DFT results

Task: estimate the r2SCAN+rVV10 result for the reaction OH* + MeSO3H → O3SMe* + H2O (surface group's replacement) on hydroxylated rutile SnO2(110), with 4.7 terminal OH and 4.7 bridging OH per nm² (1.29 nm² cell) (remark: sensitive to the slab's thickness).
Answer: product-state bond length of the newly formed Sn–O bond 2.13 Å

Q: What does r2SCAN+rVV10 give for the reaction Hf(NMe2)4 → Hf(NMe2)3* + NMe2* (dissociative adsorption) on adsorbate-free Ru(0001) (A = 1.01 nm² per surface cell)?
A: The change in the pre-reaction adsorption energy on including ZPE is 0.00 eV and the ZPE correction to the reaction energy, separated reactants → product is 0.00 eV.

Task: estimate the r2SCAN result for carborundum (F-43m, no. 216) (under [110] uniaxial tensile stress).
Answer: length of the most stretched Si–C bond at 12.5% tensile strain 2.007 Å, length of the most stretched Si–C bond at 15% tensile strain 2.034 Å, length of the most stretched Si–C bond at 17.5% tensile strain 2.062 Å, length of the most stretched Si–C bond at 20% tensile strain 2.091 Å, length of the most stretched Si–C bond at 22.5% tensile strain 2.119 Å and length of the most stretched Si–C bond at 25% tensile strain 2.146 Å

Task: estimate the r2SCAN+rVV10 result for R-stacked bilayer WS2 sliding from the AbA BcB to the AbA CaC configuration (anion positions in capital letters, lowest atomic plane first) (remark: not checked against measurements).
Answer: interlayer binding energy per unit area 21.54 meV/Å^2, sliding barrier ΔE 13.79 meV per unit cell, interlayer sliding barrier per unit area 1.581 meV/Å^2, maximum interlayer shear stress 436 MPa, 2D elastic stiffness constant C11 of the monolayer 159.1 N/m and 2D elastic stiffness constant C12 of the monolayer 35.3 N/m

Task: estimate the r2SCAN result for a Ga atom (bonded to 5 O; 3.46 Å from the defect) at an O vacancy holding one H (charge -1; as H on metal; the missing O was bonded to 1 In and 2 Ga; nearest metals Ga at 1.7 Å, In at 1.8 Å, Ga at 2.3 Å, Ga at 3.2 Å and Ga at 3.3 Å) in amorphous InGaZnO_x (In/Ga/Zn molar ratio 1/4/1) (remark: not checked against measurements; a learned potential made the glass; metals trap two of the electrons, and in HSE06 such forms are almost never as stable as charge +1; without the cell's charged background, about 0.2 eV higher per unit of positive charge; with the core hole its sign may differ).
Answer: initial-state Ga 1s core-level shift (CLS) from the mean Ga binding energy in the defect-free film -0.28 eV and initial-state chemical shift of the Ga 1s XPS binding energy from the same atom's defect-free value 0.09 eV

Q: What does r2SCAN+rVV10 give for a free-standing (01-11) film of 8 cation layers cut from hexagonal (P-3m1) La2O3 (Miller indices referred to a 3.9 × 3.9 × 6.1 Å cell, clean surface) (remark: not checked against measurements)?
A: The average cation Bader charge in cation layer 1 from the surface (averaged over both surfaces) is 2.07 e, the average cation Bader charge in cation layer 2 from the surface (averaged over both surfaces) is 2.08 e, the average cation Bader charge in cation layer 3 from the surface (averaged over both surfaces) is 2.08 e and the average cation Bader charge in cation layer 4 from the surface (averaged over both surfaces) is 2.08 e.

Task: estimate the PBEsol result for F at the fcc Cu Σ9 (221)[1-10] symmetric tilt GB (areal solute density 1/0.77 nm⁻²) (remark: the same calculation in r2SCAN missed its lab check).
Answer: solute binding energy at the most stable site relative to a substitutional site in bulk Cu, negative if bound -0.71 eV

Task: estimate the r2SCAN ΔSCF on r2SCAN+rVV10 geometries result for an O atom (in CO; bonded to C) of the adsorbed product of the step Mo(CO)6 → Mo(CO)5* + CO* on clean (111) surface of aluminum (surface coverage 0.91 nm⁻²) (remark: not checked against measurements; the product may have lower forms).
Answer: O 1s XPS chemical shift (work function of the adsorbate-free surface added) from O bound to C in gas-phase molybdenum hexacarbonyl -3.04 eV, initial-state part of the O 1s shift (relative to O bonded to C in gaseous hexacarbonylmolybdenum, after adding the adsorbate-free surface's work function) -0.04 eV and final-state (screening) part of the O 1s shift (relative to O bonded to C in gaseous hexacarbonylmolybdenum, after adding the adsorbate-free surface's work function) -3.00 eV

Q: What does scalar-relativistic Hartree-Fock give for a pair of neutral As and Pb atoms in vacuum (lowest-energy electronic solution found, vs. two non-interacting atoms) (remark: not checked against measurements; lacks spin-orbit coupling, which matters here)?
A: The interaction energy ΔE_int at 1.8 Å is 7.230 eV, the interaction energy ΔE_int at 2 Å is 2.646 eV and the interaction energy ΔE_int at 2.2 Å is 0.686 eV.

Q: What does ωB97M-V//ωB97X-D3(BJ) give for the gas-phase dissociative electron attachment e⁻ + Al(iPr)Cl2 → Al(iPr)Cl + Cl⁻ (remark: not checked against measurements)?
A: The E_th (thermochemical, 0 K) is 1.54 eV.

Task: estimate the PBEsol on HSE06 geometries result for ruthenium at an interstitial site (Ru(i)) in baddeleyite-type hafnium(IV) oxide (charge +1, spin 1/2, about Ci symmetry, nucleus: Hf with 7 O at 2.07 to 2.26 Å and 1 Ru at 2.52 Å, 2.52 Å from the atom with the most spin, mean of 2 alike).
Answer: local spin population from Voronoi analysis -0.004 electrons

Q: What does r2SCAN+rVV10 give for the reaction Si-O + NH3 → Si-NH2 + H-O of one molecule with one Si-O bond in MgSiO3 glass (at one 1.56 Å bond picked for a low transition state and for a low product, with the attacked Si bonded to 4 O, and the leaving O to 1 Si and 1 Mg at an angle of 135° to the bond) (remark: barely checked against measurements; a learned potential made the glass; other bonds change too; probably about 0.2 eV too low, to judge by coupled cluster on molecules; the search is unsure in glasses with a metal; the attacked bond doesn't fully break; a higher saddle may lie on the way)?
A: The energy of the transition state with respect to the separated reactants (free molecule and glass) is 0.26 eV.

Task: estimate the rev-vdW-DF2//r2SCAN+rVV10 result for the etch step (*CH2)(*O)2SiF + HF(g) + HF(g) → (*CH2)(*O)SiF2 + *OH + HF(g) (HF breaking the Si-O back bond, with a second HF as the proton's relay; CH2 in place of one of the site's O neighbours) on single-silanol-terminated (101) surface of α-cristobalite SiO2 with a hydroxyl density of 4.9 nm⁻² (simulation cell of 1.63 nm²) (remark: r2SCAN+rVV10 missed its lab check on barriers; a higher saddle may lie on the way).
Answer: energy barrier from the adsorbed reactants to the transition state 1.66 eV, E(TS) − E(separated reactants) 0.37 eV and ΔE‡_rev (adsorbed products → TS) 0.69 eV

Task: estimate the HSE06-D3(BJ)//r2SCAN+rVV10 result for the reaction Zr* + 4 F* + HNMe2(g) → ZrF3(NMe2)(g) + HF(g) at the added Zr atom (originally bonded to 6 F) on β-ZrF4(100) with one added ZrF4 unit (1.54 nm² cell) (remark: r2SCAN+rVV10 missed its lab check on which materials etch).
Answer: total reaction energy per atom removed 2.70 eV

Q: What does CCSD(T)//ωB97X-D3(BJ) give for the gas-phase ion-pair formation e⁻ + ZnMeEt → ZnEt⁺ + CH3⁻ + e⁻ (remark: not checked against measurements)?
A: The E_th (thermochemical, 0 K) is 10.07 eV.

Task: estimate the rev-vdW-DF2 result for substitutional N2 on the Se site in a freestanding 2H-MoSe2 monolayer (remark: the same atoms are lower as another defect; a lower bound, as the guest's own compounds aren't counted; not checked against measurements).
Answer: formation energy in charge state 0, Mo-rich conditions, with N in equilibrium with N2 gas 1.98 eV and formation energy in charge state 0, Se-rich conditions, with N in equilibrium with N2 gas 2.90 eV

Task: estimate the B2GP-PLYP-D3(BJ)//ωB97X-D3(BJ) result for the removal of one oxygen atom from an isolated Ti(O)H2 molecule to leave TiH2 (remark: not checked against measurements).
Answer: 0 K bond dissociation energy 7.22 eV

Task: estimate the HSE06 on r2SCAN+rVV10 geometries result for wurtzite GaN with Mg on 12.5% of the cation sites and compensating vacancies on 4.17% of the N sites (stress-free, one quasi-random Ga42Mg6N46 cell) (remark: this method missed its lab check).
Answer: calculated VBM–CBM gap (counting any defect levels) 1.43 eV

Task: estimate the harmonic transition-state theory on rev-vdW-DF2 result for TiCl4_ad + H_ad → TiCl3_ad + HCl_ad on TiSi(210) (Si-terminated, b < c < a) (remark: this method missed its lab check on barriers).
Answer: log10 of the forward rate constant in site⁻¹ s⁻¹ at 200 °C and unit coverages -1.6, log10 of the forward rate constant in site⁻¹ s⁻¹ at 300 °C and unit coverages 1.1, log10 of the forward rate constant in site⁻¹ s⁻¹ at 400 °C and unit coverages 2.9 and log10 of the reverse reaction rate per site in s⁻¹ at unit coverages and 300 °C 9.4

Q: What does ωB97M-V/SMD//B3LYP-D4 with no outer waters give for the aqueous [Ti(C6H4NO2)(OH)3(H2O)] complex (distorted octahedral, singlet, ligand bound by 1 carboxyl O and 1 ring N; ligand, in any protonation state: picolinate)?
A: The Ti partial atomic charge (IAO) is 1.48 e, the intrinsic atomic orbital charge on the picolinate ligand is -0.48 e, the total IAO partial charge of the H₂O ligand is 0.14 e, the average intrinsic atomic orbital (IAO) charge per OH ligand is -0.38 e and the IAO charge on the most positive H is 0.431 e.

Task: estimate the scalar-relativistic r2SCAN result for a pair of neutral S and Rb atoms in vacuum (μ < 0 if Rb is δ−, lowest-energy electronic solution found).
Answer: electric dipole moment at an internuclear distance of 0.2 Å -1.88 D, electric dipole moment at an internuclear distance of 0.25 Å -1.36 D, electric dipole moment at an internuclear distance of 0.3 Å -2.16 D, electric dipole moment at an internuclear distance of 0.35 Å -0.63 D, electric dipole moment at an internuclear distance of 0.4 Å -0.41 D and electric dipole moment at an internuclear distance of 0.45 Å -0.57 D

Q: What does rev-vdW-DF2 with HSE06 band edges give for interstitial Na in cubic Sc2O3 (Ia-3) (with the pure elements as reservoirs) (remark: a lower state may be missing; not checked against measurements)?
A: The formation energy with the Fermi level at midgap is 1.17 eV and the favoured charge state with the Fermi energy at the middle of the band gap is 1 e.

Q: What does r2SCAN give for an O atom (bonded to 1 In, 2 Ga and 1 Zn at 1.91 to 2.20 Å) in amorphous phase of InGaZnO4 (270 K/ps quench) (sample 1, generated by quenching, no defect introduced) (remark: such values missed their lab check; a learned potential made the glass)?
A: The nuclear quadrupole coupling constant C_Q of ¹⁷O is 0.96 MHz and the quadrupolar asymmetry parameter η_Q is 0.51.

Task: estimate the r2SCAN+rVV10 result for the reaction O-H* + MoOF4 → O-MoOF3* + HF on m-ZrO2(-111) hydroxylated with 4.5 bridging OH nm⁻² (A = 1.33 nm² per cell) (remark: this method missed its lab check on barriers; a lower path may exist; includes a rearrangement of the surface).
Answer: E_a from the adsorbed state 0.83 eV

Task: estimate the RPBE ΔSCF on r2SCAN+rVV10 geometries result for a C atom (bonded to O and W, and to Ni of the surface; one of 2 alike) of intact adsorbed W(CO)6 on NiSi(010) (clean surface, Pnma indexing, b = shortest axis) (surface coverage 0.89 nm⁻²) (remark: its lab check passed, but had no case like this; the thin slab distorts; the surface is metastable, as it has a lower form; a bond of the surface opens).
Answer: binding energy E_b of the carbon 1s level with respect to the Fermi energy after calibration to one experimental line 285.66 eV

Task: estimate the a collision-limit estimate on r2SCAN-D4//PBE0-D3(BJ) result for the gas-phase reaction Mg(OH)2 → Mg(OH) + OH (remark: not checked against measurements).
Answer: upper-bound log10 k(p→∞) at 200 °C, with k in s⁻¹ -30.7, upper-bound log10 k(p→∞) at 300 °C, with k in s⁻¹ -22.4 and upper-bound log10 k(p→∞) at 400 °C, with k in s⁻¹ -16.6

Q: What does r2SCAN give for the interface between two C40 NbSi2(0001) slabs with 6.7 interfacial O atoms per nm² (written bottom/top, parallel close-packed rows) (remark: an idealized interface)?
A: The net Bader charge per unit area of the O is -10.5 e/nm².

Task: estimate the r2SCAN-D4//ωB97X-D3(BJ) result for gaseous PdI (name: palladium monoiodide) (remark: not checked against measurements; includes a large, rough spin-orbit shift; probably a little low, as the bonds to iodine come out too short).
Answer: EA_v 2.20 eV and vertical detachment energy of the anion 2.21 eV

Q: What does r2SCAN+rVV10 give for regular Si-Si bonding site near the interface of Si(001) with SiO2 (0.2 Å into the amorphous SiO2 from interface 2, total charge 0, reaction: Si-Si + H2 → Si-H + H-Si) (remark: one path at one site in one model; a route with other bond changes is lower; not checked against measurements)?
A: The forward energy barrier is 2.36 eV and the reverse reaction barrier is 2.10 eV.

Task: estimate the r2SCAN+rVV10 result for single Nb atom on free-standing monolayer 1H-MoS2 with one S of the top layer substituted by O (remark: this method missed its lab check; a lower state that displaces an atom of the sheet isn't counted).
Answer: binding strength at the deepest site, measured from the isolated atom (positive if bound) 3.30 eV, lowest-energy-site energy with respect to bulk niobium 3.46 eV and most favorable site energy, adatom on the perfect sheet as reference -0.64 eV

Q: What does r2SCAN-D4//ωB97X-D3(BJ) give for the gas-phase ion-pair formation e⁻ + GeH2MeCl → GeH2Cl⁻ + CH3⁺ + e⁻ (remark: not checked against measurements)?
A: The E_th (thermochemical, 0 K) is 11.03 eV.

Q: What does LAK on r2SCAN geometries give for an O atom (bonded to 4 Zn; 2.90 Å from the defect) at an O vacancy holding one H (charge -1; as H on metal; the missing O was bonded to 4 Zn; nearest metals Zn at 1.9 Å, Zn at 2.1 Å, Zn at 2.1 Å, Zn at 2.8 Å and Zn at 3.0 Å) in amorphous InGaZnO_x (In/Ga/Zn molar ratio 1/1/4) (remark: such values missed their lab check; a learned potential made the glass; it may ionize in a larger cell; metals trap two of the electrons, and in HSE06 such forms are almost never as stable as charge +1)?
A: The nuclear quadrupole coupling constant C_Q of ¹⁷O is 0.68 MHz.